At the RPBE level, the bcc Mo Σ11 (332)[1-10] symmetric tilt grain boundary containing Ge (areal solute density 1/0.93 nm⁻²) (remark: the same calculation in r2SCAN missed its lab check) shows an E<sub>seg</sub>,min (from a bulk Mo substitutional site, negative if bound) of -0.59 eV.